## hydroxylated α-cristobalite SiO2(101) (single silanols, 4.9 OH/nm²), surface O atom (bonded to H and Si, and to Y of the adsorbate; 0.1 Å above the adsorbate-free surface's top heavy atom) beside intact adsorbed Y(MeCp)3, adsorbed at an areal density of 0.61/nm²
r2SCAN on r2SCAN+rVV10 geometries results
Bader charge of O (ground state): -1.50 e
Bader charge of O (with the core hole, counting its charge): -0.92 e